thermal ALD Cu from Cu(hfac)(COD) with subsequent N2H4 exposures on Cu(111), doses: 10 Pa for 2 s then 100 Pa for 10 s, with 5 s purges, cod: 1,5-cyclooctadiene, hfac: hexafluoroacetylacetonate / a mean-field microkinetic model on RPBE//rev-vdW-DF2 (worse than guessing on published processes) (remark: this model missed its lab check; the precursor already loosens a ligand as it lands; the model has no sink for the precursor's carbon, so any that stays limits growth; no growth of Cu; that may be false, as this functional puts deposition too far uphill) / net Cu growth per cycle (100 °C) 0.00 atoms/nm² / net Cu growth per cycle (200 °C) 0.00 atoms/nm² / net Cu growth per cycle (300 °C) 0.00 atoms/nm² / net Cu growth per cycle (400 °C) 0.00 atoms/nm²
thermal ALD of CuAl2 on Al-terminated θ-CuAl2(001) from Cu(dmap)2, then AlI3, then H2, doses: 10 Pa for 2 s then 100 Pa for 10 s then 100 Pa for 10 s, with 5 s purges, dmap: 1-dimethylamino-2-propoxide / a mean-field microkinetic model on rev-vdW-DF2 (worse than guessing on published processes) (remark: this model missed its lab check; the precursor already loosens a ligand as it lands; the model has no sink for the precursor's carbon, so any that stays limits growth; saturation is unsure, as dense layers rebuild the surface; no growth of CuAl2, with solid Al2O3 favoured; that may be false, as this functional puts deposition too far uphill) / net Cu growth per cycle (300 °C) 0.013 atoms/nm²